DFT results

rev-vdW-DF2 run on hydroxylated monoclinic HfO2(001) slab carrying 7.6 bridging OH groups per square nanometer, band of the Hf-O stretch of O bonded to three Hf (mixed with the antisymmetric Hf-O stretch of O bonded to three Hf; the lower in wavenumber of 2 such; one mode per cell) at the reacting site after the step O-H* + O-HfCl3* → (O)2HfCl2* + HCl (earlier: HfCl4 binds at O-H and loses Cl as HCl; one surface proton had also moved), 1.1 nm² cell (remark: such values missed their lab check in r2SCAN+rVV10; the product may have lower forms; less sure, as it couples to atoms that were held) finished: harmonic wavenumber = 399 cm-1
LAK on r2SCAN geometries run on GaSb:Be (F-43m, [Be] = 1.1×10²¹ cm⁻³, 6.25% of the Ga sublattice), periodic array of neutral dopants, at the undoped r2SCAN+rVV10 lattice, no spin-orbit coupling (remark: not checked against measurements) finished: Fermi level below the valence band edge (undoped host with as many holes in jellium) = 0.387 eV